Computed values

Calculations on an In atom occupying an W site in amorphous W39Si23N38 (arithmetic mean over sites) with PBEsol on r²SCAN geometries (remark: not checked against measurements; a learned potential made the glass; some hops differ from the host atom's; sites were chosen for an easy hop of the host's atom) yield a binding energy to a neighbouring W vacancy (positive if they attract) of 0.66 eV. Calculations on the gas-phase electron-impact dissociative ionization Ni(CO)3(PH3) + e⁻ → PH3⁺ + Ni(CO)3 + 2e⁻ with CCSD(T)//ωB97X-D3(BJ) (remark: not checked against measurements; some of this molecule's thresholds have a large triples correction) yield a thermochemical threshold energy at 0 K of 10.94 eV. With HSE06-D3(BJ)//r²SCAN+rVV10, we obtain for the etch step (*NH)SiF2(CH3) + H2O(g) → *NH2 + SiF2(CH3)(OH)(g) (H2O breaking the last Si-N back bond) on α-cristobalite SiO2(101) with 4.9 single silanols per nm² (1.63 nm² cell) a lowest unoccupied level of the slab (after the step, with any gaseous product gone, relative to vacuum) of -1.28 eV. With harmonic transition-state theory on r²SCAN+rVV10//rev-vdW-DF2, we obtain for the SiH3OCH3* → SiH2OCH3* + H* elementary reaction on Si-terminated ZrSi2 ((021) facet, axes c < a < b) (remark: the same calculation in rev-vdW-DF2 missed its lab check on barriers) a log10 of the forward rate constant in s⁻¹ (200 °C) of 9.4, a log10 of the forward rate constant in s⁻¹ (300 °C) of 10.2, a log10 of the forward rate constant in s⁻¹ (400 °C) of 10.8, a log10 of the backward rate constant in s⁻¹ (300 °C, per site at unit coverages) of -0.7 and a log10 of the reaction probability per collision from the gas (300 °C) of -0.1. With HSE06, we obtain for a Mo_Ge center in diamond-cubic Ge (lowest formation energy configuration for each q) (remark: the spin is unsure; a charge isn't stable at this strain) a change in formation energy at a hydrostatic volume change of +1.5% (charge -1, Fermi level at the valence band top) of -27 meV, a change in formation energy at +2% biaxial strain in the (001) plane in the most favourable orientation (charge -1, Fermi level at the valence band top) of -263 meV, a change in formation energy at -1% strain under uniaxial stress along [110] in the most favourable orientation (charge -1, Fermi level at the valence band top) of -67 meV and a change in formation energy at +1% strain under uniaxial stress along [110] in the most favourable orientation (charge -1, Fermi level at the valence band top) of -62 meV. With transition-state theory on r²SCAN+rVV10, we obtain for an isolated B adatom on Re(0001) (remark: this method missed its lab check on barriers) a rate per path of hopping in the easiest direction (25 °C) of 18000 s⁻¹, a rate per path of hopping in the easiest direction (100 °C) of 1e+06 s⁻¹, a rate per path of hopping in the easiest direction (250 °C) of 1e+08 s⁻¹ and a rate per path of hopping in the easiest direction (400 °C) of 1.3e+09 s⁻¹. Calculations on the bimolecular gas-phase insertion step SiHCl + Al(CH3)3 → Al(SiHClCH3)(CH3)2 with PW6B95-D3(BJ)//ωB97X-D3(BJ) (remark: an atom bridges the metal and another atom in the product) yield a reaction enthalpy at 298 K of -195.5 kJ/mol. With LAK on r²SCAN geometries, we obtain for a Zn atom (bonded to 4 O; 3.23 Å from the defect) at an O vacancy with one H 3.4 Å away (charge -1; as H on metal; the missing O was bonded to 1 Ga and 3 Zn; the metals nearest to the vacant site are Zn at 1.5 Å, Ga at 1.6 Å, Zn at 2.8 Å, Zn at 3.3 Å and Zn at 3.4 Å) in amorphous In-Ga-Zn-O (In:Ga:Zn = 1:1:2) (remark: such values missed their lab check; a learned potential made the glass; metals trap two of the electrons, and in HSE06 such forms are almost never as stable as charge +1; the sign means little, as η is near 1) a quadrupole coupling C_Q of ⁶⁷Zn of 18.3 MHz. Calculations on an O vacancy holding two H (charge +1; as two H on metals; the missing O was bonded to 2 Ga and 1 Zn; nearest metals Ga at 1.8 Å, Ga at 2.2 Å, Zn at 2.3 Å, Ga at 2.9 Å and Ga at 3.2 Å) in amorphous gallium zinc oxide with an atomic Ga:Zn ratio of 5:1 with r²SCAN (remark: not checked against measurements; a learned potential made the glass; the structure isn't a minimum in HSE06; this form is never the stable one in HSE06) yield a standard deviation of the whole ESR pattern from In, Ga and H hyperfine splittings of 19.6 mT, a standard deviation of the whole ESR pattern from In, Ga and H hyperfine splittings (without the nucleus that adds most) of 9.7 mT and a participation ratio of the spin (as a share of a cell of about 170 atoms) of 0.030. With RPBE//rev-vdW-DF2, we obtain for the reaction CoCp(CO)2* → Co(cyclo[CCHCHCHCH])(CO)2* + H* on Co/Si-terminated CoSi(100) precovered with 5.1 I per nm² (slab cell with a surface area of 1.56 nm²) (remark: the barrier may be too high, as the path starts above the reactants' lowest state; the reactant is unbound in this method, so this means little) an activation barrier from the adsorbed reactant of 0.87 eV. With r²SCAN+rVV10, we obtain for the reaction BH2* → BH* + H* (decomposition of an adsorbed fragment; the group's H moves to a surface Si atom that is bonded to its site) at the two atoms of one dimer (Si-BH2 and bare Si) on 3C-SiC(001)-2×1 with the rest of the surface covered by H (in-plane supercell area 1.52 nm²) (remark: other bonds change too; the surface rearranged as it relaxed) a zero-point correction to the activation barrier of -0.05 eV and a zero-point correction to the reaction energy of -0.02 eV. Calculations on the (Hf_Al–Vac_O) defect complex in corundum (Al2O3) (charge -2, spin 1/2, about C1 symmetry, nucleus: Al with 5 O at 1.85 to 2.13 Å, 2.59 Å from the atom with the most spin) with PBEsol on HSE06 geometries (remark: the isotropic part lacks core polarization) yield an isotropic ²⁷Al hyperfine coupling a of 71.6 MHz and an axial ²⁷Al hyperfine coupling b (A∥ = a + 2b) of 5.87 MHz.